Calculated properties

When an O atom (bonded to Ru, and to Hf of the surface) of intact adsorbed RuO4 on hydroxylated (001) surface of monoclinic HfO2 with 7.6 bridging OH groups per nm² (coverage 0.95 per nm²) is calculated with r2SCAN+rVV10, the O-Ru bond distance is 1.72 Å, the O(adsorbate)-Hf(surface) bond distance is 2.38 Å and the vertical distance above the highest heavy atom of the adsorbate-free surface is 1.1 Å. We ran r2SCAN+rVV10 on an O atom (bonded to Ru, and to Ga and In of the surface) of intact adsorbed RuO4 on bare In0.5Ga0.5As(110) (coverage 0.69 per nm²) (remark: the alloy is an ordered stand-in; a bond of the surface opens) and found that its O-Ru bond distance is 1.88 Å, its O(adsorbate)-Ga(surface) bond distance is 1.96 Å, its O(adsorbate)-In(surface) bond distance is 2.30 Å and its vertical distance above the highest heavy atom of the adsorbate-free surface is -0.8 Å. We ran r2SCAN+rVV10 on a surface O atom (bonded to 3 Ru, and to Si of the adsorbate; 0.1 Å above the adsorbate-free surface's top heavy atom) beside intact adsorbed SiBr4 on Ru(0001)-(2×2) with 0.25 ML of O in hcp sites (coverage 0.99 per nm²) (remark: at best metastable, as a reacted form is lower) and found that its O-Ru bond distance is 2.10 Å and its O–Si(ads) bond length is 1.67 Å.